crystal; system; functional; remark; algebraically smallest eigenvalue of Pij, the elastic dipole tensor, in the 0 charge state (positive if the crystal expands) [eV]; middle principal value of the elastic dipole tensor Pij at q = 0 (positive = expands the crystal) [eV]; maximum eigenvalue of the elastic dipole tensor Pij for q = 0 (positive = expansive) [eV]
baddeleyite-type HfO2; (Ti(Hf)–Mg(Hf)) defect complex, charge-state-specific ground-state geometry; r2SCAN meta-GGA; not checked against measurements; -12.5; -6.7; -2.1